First-principles data

TiV2N (P4/nmm), (100) surface plane, outermost layer TiV2N, subsurface TiV2N | DFT (r2SCAN) | out-of-plane displacement of outer vanadium atoms (positive away from the slab centre) -0.03 Å | out-of-plane displacement of outer titanium atoms (positive away from the slab centre) -0.18 Å | out-of-plane displacement of outer nitrogen atoms (positive away from the slab centre) -0.10 Å
AsTe (Fm-3m), (110) surface, ending in half a plane of AsTe over AsTe | r2SCAN+rVV10 | out-of-plane displacement of outer arsenic atoms (positive away from the slab centre) -0.29 Å | out-of-plane displacement of outer tellurium atoms (positive away from the slab centre) -0.19 Å
Ge5Te4S (Imm2), (100) surface plane, outermost layer Ge5Te4S, subsurface Ge5Te4S | r2SCAN+rVV10 | out-of-plane displacement of outer sulfur atoms (positive away from the slab centre) -0.69 Å
layered perovskite Sr2RuO4, (101) surface plane, outermost layer half a plane of O, subsurface Sr | DFT (r2SCAN) | out-of-plane displacement of outer oxygen atoms (positive away from the slab centre) -0.09 Å
Fe3N (C2221), (001) surface plane, outermost layer half a plane of N, subsurface 3 Fe | DFT (r2SCAN) | out-of-plane displacement of outer nitrogen atoms (positive away from the slab centre) -0.17 Å
Y2IrGe2 (C2/m), (20-1) surface plane, outermost layer Y, subsurface YGe | DFT (r2SCAN) | out-of-plane displacement of outer yttrium atoms (positive away from the slab centre) -0.18 Å
PuIn3 (Pm-3m), (110) surface plane, outermost layer half a plane of In, subsurface PuIn | DFT (r2SCAN) | out-of-plane displacement of outer indium atoms (positive away from the slab centre) -0.14 Å
Pd5TlAs (P4/mmm), (100) surface plane, outermost layer half a plane of Pd2Tl, subsurface Pd3As | DFT (r2SCAN) | out-of-plane displacement of outer palladium atoms (positive away from the slab centre) -0.20 Å | out-of-plane displacement of outer thallium atoms (positive away from the slab centre) 0.09 Å
CaZn2F6 (P-31m), (10-10) surface plane, outermost layer 2 F, subsurface Zn | DFT (r2SCAN) | out-of-plane displacement of outer fluorine atoms (positive away from the slab centre) 0.04 Å
Rb3Cr(OH)6 (R-3c), (11-20) surface, ending in 2 Rb over 2 O | r2SCAN+U | out-of-plane displacement of outer rubidium atoms (positive away from the slab centre) -0.24 Å
K3AuSn4 (Pmmn), (010) surface plane, outermost layer K, subsurface Sn | DFT (r2SCAN) (remark: The ionisation energy lies outside the usual range, so it may be wrong) | out-of-plane displacement of outer potassium atoms (positive away from the slab centre) -0.22 Å
Y2MnSe4 (Fd-3m), (110) surface plane, outermost layer half a plane of YSe2, subsurface YMnSe2 | r2SCAN+rVV10 | out-of-plane displacement of outer yttrium atoms (positive away from the slab centre) -0.41 Å
Hf4TiN5 (I4/m), (100) surface plane, outermost layer half a plane of TiN, subsurface HfN | DFT (r2SCAN) | out-of-plane displacement of outer titanium atoms (positive away from the slab centre) -0.28 Å | out-of-plane displacement of outer nitrogen atoms (positive away from the slab centre) -0.10 Å
LaAu2In2 (I4/mmm), (101) surface plane, outermost layer half a plane of La, subsurface In | DFT (r2SCAN) | out-of-plane displacement of outer lanthanum atoms (positive away from the slab centre) -0.49 Å
Ba4MgSi2N6 (Fddd), (001) surface plane, outermost layer Ba, subsurface Ba and 2 N | DFT (r2SCAN) (remark: The ionisation energy lies outside the usual range, so it may be wrong) | out-of-plane displacement of outer barium atoms (positive away from the slab centre) -1.38 Å
VAu2 (Immm), (001) surface, ending in Au over V | DFT (r2SCAN) | out-of-plane displacement of outer gold atoms (positive away from the slab centre) 0.05 Å
NiPt2 (I4/mmm), (103) surface plane, outermost layer NiPt2, subsurface NiPt2 | DFT (r2SCAN) | out-of-plane displacement of outer platinum atoms (positive away from the slab centre) -0.01 Å | out-of-plane displacement of outer nickel atoms (positive away from the slab centre) 0.01 Å
Gd2Mo2C3 (C2/m), (001) surface plane, outermost layer Mo, subsurface C | DFT (r2SCAN) | out-of-plane displacement of outer molybdenum atoms (positive away from the slab centre) -0.13 Å
CaWO4 (I41/amd), (101) surface plane, outermost layer Ca, subsurface 2 O | DFT (r2SCAN) | out-of-plane displacement of outer calcium atoms (positive away from the slab centre) -0.36 Å
CaZrGeO5 (P-1), (10-2) surface, ending in O over O and O | DFT (r2SCAN) | out-of-plane displacement of outer oxygen atoms (positive away from the slab centre) 0.16 Å
V2Se9 (C2/c), (11-1) surface plane, outermost layer Se, subsurface Se and Se | r2SCAN+rVV10 | out-of-plane displacement of outer selenium atoms (positive away from the slab centre) 0.01 Å
ZrCu2P2 (P-3m1), (10-12) surface, ending in P over Cu | DFT (r2SCAN) | out-of-plane displacement of outer phosphorus atoms (positive away from the slab centre) 0.04 Å
Ta (Im-3m), (100) surface, ending in Ta over Ta | DFT (r2SCAN) | out-of-plane displacement of outer tantalum atoms (positive away from the slab centre) -0.18 Å
Ba2La3Si7 (P-62m), (10-10) surface, ending in Si over Ba | DFT (r2SCAN) | out-of-plane displacement of outer silicon atoms (positive away from the slab centre) -0.23 Å